HSE run on ZnHgCd2S3Se (Pm, no. 6) finished: calculated energy band gap = 1.50 eV
HISS run on K4SeSO6 (P3m1, no. 156), biaxially strained by -3% in the (0001) plane, cell otherwise fixed finished: calculated energy band gap = 6.51 eV
HISS run on La2Lu2S4TeSe (C2) finished: calculated energy band gap = 3.02 eV
HSE run on BaSrCaS3 (C2/m) finished: calculated energy band gap = 3.24 eV
TM run on TaNb2Cr2Mo (Cmmm), +2.4% biaxial strain in the (010) plane finished: calculated energy band gap = 0.00 eV
HSE run on Cu-In compound Cu5In (P-62m, no. 189) finished: calculated energy band gap = 0.00 eV
PBE0-1/3+SOC run on K2PtS2 (Cmc21) finished: calculated energy band gap = 3.80 eV
evGW0@PBEsol run on SrMg2O3 (Immm) finished: calculated energy band gap = 5.52 eV
DFT-LDA run on orthorhombic InS finished: calculated energy band gap = 0.98 eV; vs experiment: band gap 2.07 eV (orthorhombic, 4.2 K)
GGA-PBEsol run on chromium sulfide (Cr6S) (P-31m, no. 162) finished: calculated energy band gap = 0.00 eV
r2SCAN0 run on lutetium gold telluride (LuAuTe2) (R-3m, no. 166) finished: calculated energy band gap = 2.52 eV
M05 run on AlGaB2N4 (Pm, no. 6) finished: calculated energy band gap = 6.42 eV
HSE run on yttrium bismuth oxide (Y6BiO12) (R-3, no. 148), -1.5% (11-20) biaxial strain finished: calculated energy band gap = 0.00 eV
SCAN run on scandium palladium arsenide (ScPdAs) (F-43m, no. 216) finished: calculated energy band gap = 0.63 eV
HSE run on francium silver sulfide (FrAg3S2) (P-3m1, no. 164) finished: calculated energy band gap = 3.04 eV
DFT-LDA run on Li2TiN2 (P-3m1), +2.4% uniaxial strain along [1-100], other dimensions held finished: calculated energy band gap = 0.80 eV
HSE run on zircon-type HfSiO4, -1% (110) biaxial strain finished: calculated energy band gap = 7.26 eV; vs experiment: unstrained HfSiO4 (amorphous): band gap 6.0 eV
HSE03 run on Ti4CuInC2 (P-6m2) finished: calculated energy band gap = 0.00 eV
HSE run on Pd-Mg compound Pd5Mg (P-62m, no. 189), at the lattice parameters of Pd5Zn finished: calculated energy band gap = 0.00 eV
HSE run on sodium lithium nitride (Na2LiN9) (C2/m, no. 12) finished: calculated energy band gap = 5.28 eV
r²SCAN run on Sc-Al compound Sc4Al3 (P6/mmm, no. 191) finished: calculated energy band gap = 0.00 eV
r2SCANh run on YScN2 (Pmmn), +1.5% biaxial strain in the (001) plane, other dimensions held finished: calculated energy band gap = 1.03 eV
HSE run on AlBN2 (P3m1, no. 156), at a pressure of 2 GPa finished: calculated energy band gap = 5.64 eV
AM05 run on AlTlHgSeTe3 (P1, no. 1) finished: calculated energy band gap = 0.37 eV